Computed values

Compound & Space group & Theory & Remark & Magnetic moment [μB/atom] \\
\hline
monoclinic Cu$_8$PdAl$_{15}$O$_{32}$ & C2/m & r²SCAN+U & the magnetic order is undecided & 0.1 \\
monoclinic Mg$_2$Ge$_3$O$_8$ & C2/m & DFT-r2SCAN & - & 0.0 \\
tetragonal AgAlSnTe$_4$ & I-4 & HSE06+D3 & - & 0.0 \\
AgZnGaSe3 & Cm & HSE06+D3 & - & 0.0 \\
Tb2NiAl4Si2 & I4/mmm & DFT-r2SCAN & 4f moments left out & 0.0 \\
tetragonal Cu$_2$GaAlSe$_4$ & I-4 & r²SCAN+rVV10 & - & 0.0 \\
La2W3O12 & Pbcn & DFT-r2SCAN & - & 0.0 \\
triclinic Mg$_4$Mn$_5$Te$_3$O$_{18}$ & P-1 & DFT-HSE06 & - & 0.0 \\
Ca3Zn2Ga & C2/c & DFT-r2SCAN & - & 0.0 \\
monoclinic BiSc$_3$S$_6$ & P2$_1$/m & r²SCAN+rVV10 & - & 0.0 \\
monoclinic Sr$_2$AuGe$_2$ & C2/m & DFT-r2SCAN & - & 0.0 \\
tetragonal BiScO$_4$ & I4$_1$md & DFT-HSE06 & - & 0.0 \\
orthorhombic Al$_2$VO$_5$ & Cmcm & r²SCAN+U & the magnetic order is undecided & 0.1 \\
LuMnSn2 & P21/m & DFT-r2SCAN & - & 0.0 \\
trigonal Sr$_2$H$_3$I & P-3m1 & r²SCAN+rVV10 & - & 0.0 \\
La4ScTe5 & R-3m & DFT-r2SCAN & - & 0.0 \\